{"formula": "unsupported ML h-BN", "case": "one impact of a neutral 25 eV F atom, incident along the normal, on a line that passes 0.71 Å from B at the top and 0.73 Å from N at the top, slab at 0 K", "xc": "r²SCAN molecular dynamics", "remark": "not checked against measurements; one trajectory, not a mean", "relaxed vertical depth of the F left in or on the host, below its highest atom, negative above [angstrom]": -2.4, "number of the slab's bonds left broken between the atoms that remain, after relaxing": 0.00}